{"formula": "monoclinic intermetallic Nb2Ta", "sg": "C2/m", "case": "under uniaxial strain of +0.5% in the [100] direction", "xc": "MACE-MPA-0 (machine-learned potential)", "mean atomic volume [Å3/atom]": 18.3}
{"formula": "tetragonal Si4C3Ge", "sg": "I-42m", "case": "under an applied pressure of 5 GPa", "xc": "PBEsol", "mean atomic volume [Å3/atom]": 12.2}
{"formula": "orthorhombic strontium magnesium oxide SrMg3O4", "sg": "Cmmm", "xc": "PBEsol", "enthalpy of formation [eV/atom]": -2.62}
{"formula": "orthorhombic Zr2Ti2Pd3PtSi4", "sg": "Fmm2", "xc": "HSE06", "average distance from Pd to its 8 nearest neighbors [Å]": 2.577}
{"formula": "Ti2Co", "sg": "I4/mmm", "xc": "WC", "mean density of states in a window of roughly ±0.2 eV centred on EF [states/eV per atom]": 0.942, "Fermi velocity averaged over the Fermi surface [10⁵ m/s]": 2.741, "spin polarisation of the electronic states near the Fermi level [%]": 1.93, "highest spin moment of any atom [μB]": 0.492}
{"formula": "tetragonal ordered Mg0.5Zn0.5Se", "sg": "P-4m2", "xc": "HSE03", "mean atomic volume [Å3/atom]": 24.7}
{"formula": "rhombohedral titanium tungsten oxide Ti6WO12", "sg": "R-3", "xc": "HSE06", "enthalpy of formation [eV/atom]": -2.85}
{"formula": "HfZr2TiO8", "sg": "I-42m", "case": "-1% biaxial strain in the (001) plane", "xc": "r2SCAN+D3(BJ)", "total energy per atom referenced to zero strain [meV per atom]": 3.700, "mean biaxial stress (tension positive) [GPa]": -5.495}
{"formula": "LuIrSi3", "sg": "I4mm", "xc": "PBEsol", "density [g cm⁻³]": 9.122, "mean nearest-neighbour (NN) spacing [Å]": 2.459, "lattice parameter a [Å]": 4.111, "cell parameter along the c axis [Å]": 9.727, "mean Lu-site bond distance (CN = 17) [Å]": 3.176}
{"formula": "orthorhombic TiSi3C4", "sg": "Pmm2", "case": "+1% equibiaxial strain in (001), other strain components zero", "xc": "PBEsol", "remark": "without LO-TO splitting", "highest optical phonon frequency at Γ [cm-1]": 810}
{"formula": "monoclinic Cs2HgPo2", "sg": "C2/m", "case": "under uniaxial strain of +1.5% in the [001] direction", "xc": "PBEsol", "average electronic part of the relative permittivity": 6.028}
{"formula": "rhombohedral TaAs (tantalum monoarsenide)", "sg": "R3m", "xc": "HSE06", "calculated band gap [eV]": 0.00}
{"formula": "NbCoGe", "sg": "P63mc", "xc": "optB86b-vdW", "mean atomic volume [Å3/atom]": 14.6}
{"formula": "tetragonal intermetallic Y2Ag3AuIn2", "sg": "P-4m2", "xc": "HSE06", "calculated band gap [eV]": 0.00}
{"formula": "trigonal intermetallic TaTi2Co9", "sg": "P-3m1", "xc": "r²SCAN", "enthalpy of formation [eV/atom]": -0.09}
{"formula": "Cu2Tl2Se3S", "sg": "C2", "case": "at 4 GPa", "xc": "LDA", "calculated band gap [eV]": 0.00}